Simulation summary

1. α-PbO2-type TiO2 supercell (16 formula units) containing 1 Gd_Ti and 1 F_O substitutional defects, energetically preferred among sampled configurations, mechanically free, P1 structure: r2SCAN+rVV10 (remark: not checked against measurements; the α-PbO2-type cell is partly reconstructed; the α-PbO2-type cell's phonons weren't tested) length of the shortest cell axis 4.593 Å, second-longest lattice constant 4.933 Å, longest lattice parameter 5.512 Å, volume per formula unit 31.22 Å³, largest displacement magnitude u_max from ideal positions 0.38 Å